Simulation summary

Hf2MoPd in Fm-3m, (110) surface, 11.5 Å film
functional: DFT (PBEsol)
γ_surf: 2.27 J m-2

Sc4TiN4 in I4/m, (100) surface, 7.0 Å film
functional: WC
remark: doubtful: it includes the strain energy of another functional's geometry
γ_surf: 2.07 J m-2

(11-20)-oriented In2Ga2N3As surface in P3m1, 7.1 Å film
functional: DFT (PBEsol)
γ_surf: 0.76 J m-2

(100)-oriented YbNi2B2C surface in I4/mmm, 3.5 Å film
functional: DFT (PBEsol)
γ_surf: 2.31 J m-2

(010)-oriented CuAsTe3 surface in Cmc2_1, 9.3 Å film
functional: DFT-LDA
remark: doubtful: it includes the strain energy of another functional's geometry
γ_surf: 0.34 J m-2

Zr2Ni7 in C2/m, (001) surface, 11.9 Å film
functional: MACE-MPA-0 (machine-learned potential)
γ_surf: 2.16 J m-2

La-Pt-Pd-Al compound LaPtPdAl2 in P4/nmm, (100) facet, 4.4 Å film
functional: r²SCAN+SOC
γ_surf: 1.27 J m-2

bismuth indium selenide (Bi3InSe6) in Cmc2_1, (110) facet, 8.9 Å film
functional: HSE06 hybrid DFT
γ_surf: 0.05 J m-2

silver antimonide (AgSb3) in R-3m, (10-10) facet, 12.1 Å film
functional: PET-OMAD-S (machine-learned potential)
γ_surf: 0.51 J m-2

(010)-oriented Cd6SSe5 surface in Cmmm, 16.8 Å film
functional: PET-MAD-S 1.6 (machine-learned potential)
γ_surf: 0.27 J m-2

niobium silicide (Nb2Si) in I4/mcm, (100) facet, 12.3 Å film
functional: HSE06 hybrid DFT
remark: doubtful: it includes the strain energy of another functional's geometry
γ_surf: 3.22 J m-2

manganese nickel germanide (MnNiGe) in Pnma, (001) facet, 10.5 Å film
functional: DFT (PBEsol)
γ_surf: 2.08 J m-2

titanium molybdenum nitride (Ti2Mo2N3) in I4/mmm, (100) facet, 8.4 Å film
functional: SevenNet-l3i5 (machine-learned potential)
γ_surf: 1.37 J m-2

Tl3In2I5 in C2/m, (110) surface, 9.2 Å film
functional: MS-B86bl
remark: doubtful: it includes the strain energy of another functional's geometry
γ_surf: 0.06 J m-2

Mg-Sc-Rh-Zn compound MgScRhZn in F-43m, (110) facet, 4.5 Å film
functional: BEEF-vdW
remark: doubtful: it includes the strain energy of another functional's geometry
γ_surf: 1.15 J m-2

Ga3Al2P4Sb in Imm2, (010) surface, 5.9 Å film
functional: DFT-LDA
remark: doubtful: it includes the strain energy of another functional's geometry
γ_surf: 0.97 J m-2